We ran rev-vdW-DF2//r²SCAN+rVV10 on the reaction Al(CO)* + CO(g) → Al(CO)2* at a top Al atom (originally bonded to 3 F and 3 O) on fluorinated alpha-Al2O3(0001), 10.2 F/nm² (in a rebuilt form of the surface, 1.37 nm² cell) (remark: not checked against measurements; a state may be metastable; the starting site has a lower form; the surface has many rebuilt forms, and lower ones may exist) and found that its reaction energy of the ligand uptake step is 0.01 eV.